At the DFT-r2SCAN level, L12 FeNi3 (110) (top layer a half-occupied layer of Ni, then FeNi) shows a γ_surf of 2.7 J m⁻². According to DFT-r2SCAN, orthorhombic Sr2LaCu2GaO7 (100) (space group Ima2, orthorhombic) (top layer a half-occupied layer of La, then 2 O) (remark: The ionisation energy lies outside the usual range, so it may be wrong) has a γ_surf of 1.6 J m⁻². According to DFT-r2SCAN, orthorhombic Pt3Cd (010) (space group Cmmm, orthorhombic) (top layer a half-occupied layer of Pt, then PtCd) has a γ_surf of 1.8 J m⁻². According to DFT-r2SCAN, the (100) surface of Hf2Zr2C3 (space group C2/m) (ending in half a plane of C over Zr) has a γ_surf of 2.7 J m⁻². According to DFT-r2SCAN, triclinic Mo3S4 (01-1) (space group P-1, triclinic) (top layer S, then S and 2 S) has a γ_surf of 0.5 J m⁻². According to DFT-r2SCAN, double perovskite Sr2CdWO6 (010) (space group P21/c, monoclinic) (top layer O, then O) has a γ_surf of 1.1 J m⁻². At the r2SCAN+U level, the (010) surface plane of C2/c clinoferrosilite (FeSiO3) (top layer FeO2, then Fe) shows a γ_surf of 0.8 J m⁻². At the r2SCAN+rVV10 level, rhombohedral NbBS (0001) (space group R-3m, rhombohedral) (top layer S, then Nb) shows a γ_surf of 0.2 J m⁻². At the DFT-r2SCAN level, tetragonal Cu2Te2O5Cl2 (110) (space group P-4, tetragonal) (top layer O, then Cl) shows a γ_surf of 0.2 J m⁻². According to r2SCAN+rVV10, the (10-1) surface of Na2CaP2S6·8H2O (space group C2/c) (ending in 4 H over S) has a γ_surf of 0.3 J m⁻². According to DFT-r2SCAN, tetragonal ZrPd2Pt5 (101) (space group I4/mmm, tetragonal) (top layer a half-occupied layer of Pt, then Pt and Pd) has a γ_surf of 2.1 J m⁻². At the r2SCAN+rVV10 level, monoclinic MgAu2F8 (001) (space group C2/m, monoclinic) (top layer AuF4, then Mg) shows a γ_surf of 0.2 J m⁻². At the DFT-r2SCAN level, hexagonal BaGa4O7 (10-10) (space group P63/m, hexagonal) (top layer BaGa2O4, then Ga4O6) shows a γ_surf of 1.1 J m⁻². At the r2SCAN+U level, alpha-NiMoO4 (110) (top layer 2 O, then NiO) shows a γ_surf of 0.5 J m⁻². According to r2SCAN+rVV10, triclinic C14H13AgBF4N5 (001) (space group P-1, triclinic) (top layer H (out of CH), then H (out of AgH), Ag (out of AgH), C (out of CH) and C) has a γ_surf of 0.4 J m⁻². At the r2SCAN+U level, orthorhombic V2SiO4 (110) (space group Pnma, orthorhombic) (top layer 2 O, then SiO) shows a γ_surf of 1.9 J m⁻².